Calculated properties

We ran r2SCAN on Pt7AuBi2Sb2 (I4/mmm) and found that its Pt 5d PDOS per atom integrated over occupied states is 9.1, its occupied Pt 5d band centre relative to EF is -3.24 eV, its Au 5d PDOS per atom integrated over occupied states is 9.6, its occupied Au 5d band centre relative to EF is -4.34 eV, its Bi 6s PDOS per atom integrated over occupied states is 1.9 and its occupied Bi 6s band centre relative to EF is -11.05 eV. When MgAgP (P63/mmc) is calculated with r2SCAN, the Ag 4d PDOS per atom integrated over occupied states is 9.8, the occupied Ag 4d band centre relative to EF is -6.20 eV, the P 3p PDOS per atom integrated over occupied states is 4.6 and the occupied P 3p band centre relative to EF is -3.91 eV. When C14H17Cl3CuN2O2 (P-1) is calculated with r2SCAN+rVV10, the N 2p PDOS per atom integrated over occupied states is 3.3, the DOS-weighted average of E − E_VBM over occupied N 2p states is -4.83 eV, the H 1s PDOS per atom integrated over occupied states is 0.6, the DOS-weighted average of E − E_VBM over occupied H 1s states is -5.27 eV, the Cu 3d PDOS per atom integrated over occupied states is 9.3 and the DOS-weighted average of E − E_VBM over occupied Cu 3d states is -2.75 eV. When Hg2As2O7 (P-1) is calculated with r2SCAN, the Hg 5d PDOS per atom integrated over occupied states is 9.9, the DOS-weighted average of E − E_VBM over occupied Hg 5d states is -4.78 eV, the As 4s PDOS per atom integrated over occupied states is 0.5, the DOS-weighted average of E − E_VBM over occupied As 4s states is -9.09 eV, the As 4p PDOS per atom integrated over occupied states is 1.2 and the DOS-weighted average of E − E_VBM over occupied As 4p states is -5.14 eV. When La4CoSnSb (Cmcm) is calculated with r2SCAN, the Sb 5p PDOS per atom integrated over occupied states is 3.9 and the occupied Sb 5p band centre relative to EF is -2.41 eV. When C16H12FIO3S (P-1) is calculated with r2SCAN+rVV10, the C 2p PDOS per atom integrated over occupied states is 2.7, the DOS-weighted average of E − E_VBM over occupied C 2p states is -4.88 eV, the H 1s PDOS per atom integrated over occupied states is 0.7, the DOS-weighted average of E − E_VBM over occupied H 1s states is -5.43 eV, the O 2p PDOS per atom integrated over occupied states is 4.5 and the DOS-weighted average of E − E_VBM over occupied O 2p states is -4.14 eV. When K2Au2SnS4 (P-1) is calculated with r2SCAN+rVV10, the K 3p PDOS per atom integrated over occupied states is 6.0, the DOS-weighted average of E − E_VBM over occupied K 3p states is -13.21 eV, the Au 5d PDOS per atom integrated over occupied states is 9.6, the DOS-weighted average of E − E_VBM over occupied Au 5d states is -2.88 eV, the Sn 5s PDOS per atom integrated over occupied states is 1.2 and the DOS-weighted average of E − E_VBM over occupied Sn 5s states is -8.27 eV. We ran r2SCAN on Na2Mg2O3 (P21/c) and found that its O 2p PDOS per atom integrated over occupied states is 5.5 and its DOS-weighted average of E − E_VBM over occupied O 2p states is -1.13 eV. We ran r2SCAN+rVV10 on LaPdSb2 (P4/nmm) and found that its La 5d PDOS per atom integrated over occupied states is 2.2, its occupied La 5d band centre relative to EF is -2.49 eV, its La 4f PDOS per atom integrated over occupied states is 0.2, its occupied La 4f band centre relative to EF is -1.70 eV, its Pd 4d PDOS per atom integrated over occupied states is 9.3 and its occupied Pd 4d band centre relative to EF is -3.21 eV. We ran r2SCAN on BaMg4Pd2 (P42/mnm) and found that its Ba 5p PDOS per atom integrated over occupied states is 6.0, its occupied Ba 5p band centre relative to EF is -13.69 eV, its Pd 4d PDOS per atom integrated over occupied states is 9.7 and its occupied Pd 4d band centre relative to EF is -2.94 eV. We ran r2SCAN+U+rVV10 on TlHgVCl4 (P21/m) and found that its Tl 6s PDOS per atom integrated over occupied states is 2.0, its DOS-weighted average of E − E_VBM over occupied Tl 6s states is -4.27 eV, its Tl 6p PDOS per atom integrated over occupied states is 0.8, its Hg 5d PDOS per atom integrated over occupied states is 10, its DOS-weighted average of E − E_VBM over occupied Hg 5d states is -4.60 eV and its V 3d PDOS per atom integrated over occupied states is 3.4. We ran r2SCAN+rVV10 on CsLiReCl6 (P312) and found that its Cs 5p PDOS per atom integrated over occupied states is 6.0, its DOS-weighted average of E − E_VBM over occupied Cs 5p states is -7.32 eV, its Re 5d PDOS per atom integrated over occupied states is 4.9, its DOS-weighted average of E − E_VBM over occupied Re 5d states is -2.97 eV, its Cl 3p PDOS per atom integrated over occupied states is 5.5 and its DOS-weighted average of E − E_VBM over occupied Cl 3p states is -2.73 eV.